gaseous InMe(NMe3), name: methyl(trimethylamine)indium
functional: binary-encounter-Bethe (BEB) theory on Hartree-Fock orbitals with an ωB97M-V threshold
remark: not checked against measurements
electron-impact ionization rate constant (Maxwellian EEDF, T_e = 2 eV): 1.6e-15 m³/s
electron-impact ionization rate constant (Maxwellian EEDF, T_e = 3 eV): 7.5e-15 m³/s
electron-impact ionization rate constant (Maxwellian EEDF, T_e = 5 eV): 3.3e-14 m³/s
electron-impact ionization rate constant (Maxwellian EEDF, T_e = 10 eV): 1.4e-13 m³/s

gaseous CF3OCHF2, name: difluoromethyl trifluoromethyl ether
functional: binary-encounter-Bethe (BEB) theory on Hartree-Fock orbitals with an ωB97M-V threshold
remark: not checked against measurements
electron-impact ionization rate constant (Maxwellian EEDF, T_e = 2 eV): 1.1e-17 m³/s
electron-impact ionization rate constant (Maxwellian EEDF, T_e = 3 eV): 2.1e-16 m³/s
electron-impact ionization rate constant (Maxwellian EEDF, T_e = 5 eV): 2.8e-15 m³/s
electron-impact ionization rate constant (Maxwellian EEDF, T_e = 10 eV): 2.8e-14 m³/s

gaseous Si(O)H2, name: dihydridooxosilicon
functional: binary-encounter-Bethe (BEB) theory on Hartree-Fock orbitals with an ωB97M-V threshold
remark: not checked against measurements
electron-impact ionization rate constant (Maxwellian EEDF, T_e = 2 eV): 8.5e-17 m³/s
electron-impact ionization rate constant (Maxwellian EEDF, T_e = 3 eV): 8.2e-16 m³/s
electron-impact ionization rate constant (Maxwellian EEDF, T_e = 5 eV): 6e-15 m³/s
electron-impact ionization rate constant (Maxwellian EEDF, T_e = 10 eV): 3.4e-14 m³/s

gaseous VO(OiPr)3, name: triisopropoxooxovanadium
functional: binary-encounter-Bethe (BEB) theory on Hartree-Fock orbitals with an ωB97M-V threshold
remark: not checked against measurements; Hartree-Fock's electronic state may differ from DFT's
electron-impact ionization rate constant (Maxwellian EEDF, T_e = 2 eV): 3.1e-16 m³/s
electron-impact ionization rate constant (Maxwellian EEDF, T_e = 3 eV): 3.4e-15 m³/s
electron-impact ionization rate constant (Maxwellian EEDF, T_e = 5 eV): 2.8e-14 m³/s
electron-impact ionization rate constant (Maxwellian EEDF, T_e = 10 eV): 1.8e-13 m³/s

gaseous RuH(CO), name: carbonylhydridoruthenium
functional: binary-encounter-Bethe (BEB) theory on Hartree-Fock orbitals with an ωB97M-V threshold
remark: not checked against measurements; Hartree-Fock's electronic state may differ from DFT's
electron-impact ionization rate constant (Maxwellian EEDF, T_e = 2 eV): 4.3e-16 m³/s
electron-impact ionization rate constant (Maxwellian EEDF, T_e = 3 eV): 2.8e-15 m³/s
electron-impact ionization rate constant (Maxwellian EEDF, T_e = 5 eV): 1.6e-14 m³/s
electron-impact ionization rate constant (Maxwellian EEDF, T_e = 10 eV): 7e-14 m³/s

gaseous SnH2(NMe2)2, name: bis(dimethylamido)dihydridotin
functional: binary-encounter-Bethe (BEB) theory on Hartree-Fock orbitals with an ωB97M-V threshold
remark: not checked against measurements
electron-impact ionization rate constant (Maxwellian EEDF, T_e = 2 eV): 7e-16 m³/s
electron-impact ionization rate constant (Maxwellian EEDF, T_e = 3 eV): 4.7e-15 m³/s
electron-impact ionization rate constant (Maxwellian EEDF, T_e = 5 eV): 2.8e-14 m³/s
electron-impact ionization rate constant (Maxwellian EEDF, T_e = 10 eV): 1.4e-13 m³/s

gaseous GaCl2(OSiH3), name: dichloro(siloxo)gallium
functional: binary-encounter-Bethe (BEB) theory on Hartree-Fock orbitals with an ωB97M-V threshold
remark: not checked against measurements
electron-impact ionization rate constant (Maxwellian EEDF, T_e = 2 eV): 1.9e-16 m³/s
electron-impact ionization rate constant (Maxwellian EEDF, T_e = 3 eV): 2e-15 m³/s
electron-impact ionization rate constant (Maxwellian EEDF, T_e = 5 eV): 1.5e-14 m³/s
electron-impact ionization rate constant (Maxwellian EEDF, T_e = 10 eV): 8.9e-14 m³/s

gaseous Hf(MeCp)Me, name: methyl(methylcyclopentadienyl)hafnium
functional: binary-encounter-Bethe (BEB) theory on Hartree-Fock orbitals with an ωB97M-V threshold
remark: not checked against measurements; Hartree-Fock's electronic state may differ from DFT's; spin-contaminated
electron-impact ionization rate constant (Maxwellian EEDF, T_e = 2 eV): 2.4e-15 m³/s
electron-impact ionization rate constant (Maxwellian EEDF, T_e = 3 eV): 1.1e-14 m³/s
electron-impact ionization rate constant (Maxwellian EEDF, T_e = 5 eV): 4.8e-14 m³/s
electron-impact ionization rate constant (Maxwellian EEDF, T_e = 10 eV): 1.9e-13 m³/s

gaseous Zr(GeH3)Cl3, name: trichloro(germyl)zirconium
functional: binary-encounter-Bethe (BEB) theory on Hartree-Fock orbitals with an ωB97M-V threshold
remark: not checked against measurements; Hartree-Fock's electronic state may differ from DFT's
electron-impact ionization rate constant (Maxwellian EEDF, T_e = 2 eV): 3.6e-16 m³/s
electron-impact ionization rate constant (Maxwellian EEDF, T_e = 3 eV): 3.3e-15 m³/s
electron-impact ionization rate constant (Maxwellian EEDF, T_e = 5 eV): 2.3e-14 m³/s
electron-impact ionization rate constant (Maxwellian EEDF, T_e = 10 eV): 1.2e-13 m³/s

gaseous InMe2(GeH3), name: (germyl)dimethylindium
functional: binary-encounter-Bethe (BEB) theory on Hartree-Fock orbitals with an ωB97M-V threshold
remark: not checked against measurements
electron-impact ionization rate constant (Maxwellian EEDF, T_e = 2 eV): 5.6e-16 m³/s
electron-impact ionization rate constant (Maxwellian EEDF, T_e = 3 eV): 4e-15 m³/s
electron-impact ionization rate constant (Maxwellian EEDF, T_e = 5 eV): 2.4e-14 m³/s
electron-impact ionization rate constant (Maxwellian EEDF, T_e = 10 eV): 1.1e-13 m³/s

gaseous TiBr, name: titanium monobromide
functional: binary-encounter-Bethe (BEB) theory on Hartree-Fock orbitals with an ωB97M-V threshold
remark: not checked against measurements; Hartree-Fock's electronic state may differ from DFT's
electron-impact ionization rate constant (Maxwellian EEDF, T_e = 2 eV): 1.1e-15 m³/s
electron-impact ionization rate constant (Maxwellian EEDF, T_e = 3 eV): 5.4e-15 m³/s
electron-impact ionization rate constant (Maxwellian EEDF, T_e = 5 eV): 2.4e-14 m³/s
electron-impact ionization rate constant (Maxwellian EEDF, T_e = 10 eV): 8.7e-14 m³/s

gaseous Mo(O)Et, name: ethyloxomolybdenum
functional: binary-encounter-Bethe (BEB) theory on Hartree-Fock orbitals with an ωB97M-V threshold
remark: not checked against measurements; Hartree-Fock's electronic state may differ from DFT's
electron-impact ionization rate constant (Maxwellian EEDF, T_e = 2 eV): 5.7e-16 m³/s
electron-impact ionization rate constant (Maxwellian EEDF, T_e = 3 eV): 3.3e-15 m³/s
electron-impact ionization rate constant (Maxwellian EEDF, T_e = 5 eV): 1.8e-14 m³/s
electron-impact ionization rate constant (Maxwellian EEDF, T_e = 10 eV): 8.3e-14 m³/s

gaseous Co(NMe2)2, name: bis(dimethylamido)cobalt
functional: binary-encounter-Bethe (BEB) theory on Hartree-Fock orbitals with an ωB97M-V threshold
remark: not checked against measurements; its ionization threshold is unsure; Hartree-Fock's electronic state may differ from DFT's
electron-impact ionization rate constant (Maxwellian EEDF, T_e = 2 eV): 7.6e-16 m³/s
electron-impact ionization rate constant (Maxwellian EEDF, T_e = 3 eV): 4.6e-15 m³/s
electron-impact ionization rate constant (Maxwellian EEDF, T_e = 5 eV): 2.6e-14 m³/s
electron-impact ionization rate constant (Maxwellian EEDF, T_e = 10 eV): 1.3e-13 m³/s

gaseous Ru(C2Me2)(CO)3, name: (2-butyne)tricarbonylruthenium
functional: binary-encounter-Bethe (BEB) theory on Hartree-Fock orbitals with an ωB97M-V threshold
remark: not checked against measurements; Hartree-Fock's electronic state may differ from DFT's
electron-impact ionization rate constant (Maxwellian EEDF, T_e = 2 eV): 7.2e-16 m³/s
electron-impact ionization rate constant (Maxwellian EEDF, T_e = 3 eV): 4.8e-15 m³/s
electron-impact ionization rate constant (Maxwellian EEDF, T_e = 5 eV): 2.8e-14 m³/s
electron-impact ionization rate constant (Maxwellian EEDF, T_e = 10 eV): 1.4e-13 m³/s

gaseous MgH(NHMe), name: hydrido(methylamido)magnesium
functional: binary-encounter-Bethe (BEB) theory on Hartree-Fock orbitals with an ωB97M-V threshold
remark: not checked against measurements
electron-impact ionization rate constant (Maxwellian EEDF, T_e = 2 eV): 5.4e-16 m³/s
electron-impact ionization rate constant (Maxwellian EEDF, T_e = 3 eV): 3.3e-15 m³/s
electron-impact ionization rate constant (Maxwellian EEDF, T_e = 5 eV): 1.7e-14 m³/s
electron-impact ionization rate constant (Maxwellian EEDF, T_e = 10 eV): 7.5e-14 m³/s

gaseous Mo(CO)3(PF3), name: tricarbonyl(trifluorophosphine)molybdenum
functional: binary-encounter-Bethe (BEB) theory on Hartree-Fock orbitals with an ωB97M-V threshold
remark: not checked against measurements; Hartree-Fock's electronic state may differ from DFT's
electron-impact ionization rate constant (Maxwellian EEDF, T_e = 2 eV): 7.6e-16 m³/s
electron-impact ionization rate constant (Maxwellian EEDF, T_e = 3 eV): 4.4e-15 m³/s
electron-impact ionization rate constant (Maxwellian EEDF, T_e = 5 eV): 2.3e-14 m³/s
electron-impact ionization rate constant (Maxwellian EEDF, T_e = 10 eV): 1.1e-13 m³/s